Calculated properties

Ag₂ZnSiSe₄ (Pc) | r2SCAN+rVV10 | bulk modulus B0: 59 GPa